{"formula": "CuAu-type LiBi(110) surface", "case": "16.5 Å slab", "xc": "optB86b-vdW", "remark": "doubtful: it includes the strain energy of another functional's geometry", "specific surface energy [J/m^2]": 0.48}
{"formula": "PdSbF6", "sg": "Fm-3m", "case": "neutral Pd vacancy, 32-atom cell", "xc": "PBEsol+DMFT", "maximum PM-phase persistent d-shell moment [μB]": 1.866, "maximum instantaneous local moment of a d shell [μB]": 1.903}
{"formula": "AlBNP", "sg": "Pmc21", "case": "C substituting for N, 1 in 8", "xc": "HSE06 hybrid DFT", "calculated widest gap in the density of states around E_F [eV]": 0.820, "calculated energy of the lowest unoccupied state relative to the highest occupied state [eV]": 0.000}
{"formula": "BiGaO3(001) surface", "sg": "P21/c", "case": "7.5 Å slab", "xc": "HSE06 hybrid DFT", "average distance from each atom to its closest neighbor [Å]": 1.926, "distance between the top and bottom atomic planes of the slab [Å]": 6.298, "shortest interatomic distance [Å]": 1.824}
{"formula": "ordered Ta0.25Nb0.75Ru", "sg": "P4/mmm", "xc": "DFT (PBEsol)", "bulk modulus B_0 [GPa]": 250}
{"formula": "Ag2MnF6", "sg": "C2/m", "case": "O substituting for F (site 2 of 2), 16.7% O", "xc": "HSE06 hybrid DFT", "calculated energy of the lowest unoccupied state relative to the highest occupied state [eV]": 0.993, "net spin magnetization integrated over the cell [μB]": 2, "maximum atom-resolved spin moment [μB]": 2.841}
{"formula": "In2GaSe2S", "sg": "P3m1", "case": "P(Se) defect (site 2 of 4), sublattice concentration 1/16", "xc": "HSE06+D3(BJ)", "remark": "doubtful: it includes the strain energy of another functional's geometry", "substitutional energy [eV]": 2.19}
{"formula": "Cd6ZnSTe6", "sg": "P1", "case": "Cu(Cd) defect (site 3 of 6), sublattice concentration 1/12", "xc": "DFT-LDA", "calculated widest gap in the density of states around E_F [eV]": 0.365, "calculated energy of the lowest unoccupied state relative to the highest occupied state [eV]": 0.000}
{"formula": "SrB2S4", "sg": "R-3", "case": "As(S) defect (2-fold site), sublattice concentration 1/24", "xc": "PBEsol+D3(BJ)", "remark": "doubtful: it includes the strain energy of another functional's geometry", "substitutional energy [eV]": 2.92}
{"formula": "Ba2Au6ZnGa", "sg": "R-3m", "xc": "BEEF-vdW", "density of states within about 0.4 eV of the Fermi energy [states/eV per atom]": 0.403}
{"formula": "Hf4NbMoC2N4", "sg": "P1", "xc": "HISS+SOC", "calculated E_g [eV]": 0.00}
{"formula": "LaPdIn4Ga2", "sg": "P4/mmm", "case": "Mg(In) defect, sublattice concentration 1/16", "xc": "SG4", "substitutional energy [eV]": -0.33}
{"formula": "NiCl2", "sg": "P63mc", "xc": "rVV10", "maximum atom-resolved spin moment [μB]": 1.488, "measured": "NiCl2 (CdCl2 type, R-3m): ordered moment 2.11 μB (for Ni)"}
{"formula": "TaNbC", "sg": "P3m1", "case": "neutral Ta-on-Nb antisite, 27-atom cell, from the pure elements", "xc": "DFT (PBEsol)", "ΔE_f [eV]": -0.14}
{"formula": "VSe5", "case": "Mo(V) defect in a sheet, sublattice concentration 1/6", "xc": "TM", "remark": "doubtful", "work function [eV]": 4.48}
{"formula": "Fe2Nb2O7(010) surface", "sg": "C2/m", "case": "12.1 Å slab", "xc": "HSE06 hybrid DFT", "net magnetization [Bohr magnetons per atom]": 0.73}
{"formula": "fergusonite LuNbO4", "sg": "C2/c", "case": "Na substituting for Nb, 1 in 4", "xc": "rev-vdW-DF2", "remark": "doubtful: it includes the strain energy of another functional's geometry", "substitutional energy [eV]": 12.16}
{"formula": "MgSc3In2", "sg": "P4/mmm", "xc": "DFT (PBEsol)", "remark": "without LO-TO splitting", "highest Γ-point phonon frequency [cm-1]": 262}
{"formula": "Hf2PtSe4Te2", "sg": "Cm", "case": "sheet, 2 layers", "xc": "rVV10", "energy of cleavage [J/m^2]": 0.44}
{"formula": "Hg2Zn3Se4Te(010) surface", "sg": "R3m", "case": "6.3 Å slab", "xc": "MACE-MPA-0+D3(BJ) (machine-learned potential)", "specific surface energy [J/m^2]": 0.39}
{"formula": "In2PAs", "sg": "Pmc21", "case": "(010) surface, 21.9 Å film", "xc": "r2SCAN meta-GGA", "specific surface energy [J/m^2]": 0.52}
{"formula": "TaVGa", "sg": "Imma", "xc": "PBEsol+SOC", "calculated E_g [eV]": 0.00}
{"formula": "NaAlF4", "sg": "Cmcm", "case": "(110) surface, 10.6 Å film", "xc": "vdW-DF-cx", "E_vac − E_VBM [eV]": 7.93}
{"formula": "Ti6ZnAs2(10-10) surface", "sg": "P-62m", "case": "11.9 Å slab", "xc": "DFT (PBEsol)", "calculated E_g [eV]": 0.00}
{"formula": "Ti5Fe4Rh", "sg": "P4/mmm", "xc": "SevenNet-0 (machine-learned potential)", "elastic constant C44 [GPa]": 6.84, "ν_VRH": 0.444, "longitudinal wave velocity of the polycrystalline aggregate [km/s]": 5.439, "v_t (polycrystal) [km/s]": 1.723, "elastic Debye temperature θ_D [K]": 246.2}
{"formula": "tetragonal Ba2CoSi2O7", "case": "Sr(Ba) defect, doped with 12.5% strontium", "xc": "r2SCAN meta-GGA", "net spin magnetization integrated over the cell [μB]": 12, "maximum atom-resolved spin moment [μB]": 2.566}
{"formula": "Cd4Se2STe", "sg": "Cm", "xc": "r2SCAN meta-GGA", "formation energy from the elements [eV atom⁻¹]": -0.69}
{"formula": "La2Cu2Ga(100) surface", "sg": "Immm", "case": "6.4 Å slab", "xc": "r2SCAN meta-GGA", "average distance from each atom to its closest neighbor [Å]": 2.695, "distance between the top and bottom atomic planes of the slab [Å]": 4.434, "shortest interatomic distance [Å]": 2.377}
{"formula": "BeHgGeSe4", "sg": "I-4", "case": "neutral Ge-on-Be antisite, 35-atom cell", "xc": "HISS", "calculated energy of the lowest unoccupied state relative to the highest occupied state [eV]": 1.159}
{"formula": "BaMg2Ga6", "sg": "Immm", "case": "(100) surface, 8.6 Å film", "xc": "TM", "remark": "doubtful: it includes the strain energy of another functional's geometry", "specific surface energy [J/m^2]": 0.93}
{"formula": "Hf3TaS7Se", "sg": "P3m1", "case": "Br(S) defect (site 4 of 7), sublattice concentration 1/28", "xc": "PET-OMat-S (machine-learned potential)", "remark": "doubtful: it includes the strain energy of another functional's geometry", "substitutional energy [eV]": -0.51}
{"formula": "Au14CuGe", "sg": "Amm2", "case": "Va(Au)[0] defect (site 4 of 7), vs. pure elements, 32 atoms/cell", "xc": "PET-MAD-S 1.6 (machine-learned potential)", "remark": "doubtful: it relaxed to a cell whose proportions differ from the given one's by over 8%", "ΔE_f [eV]": 0.19}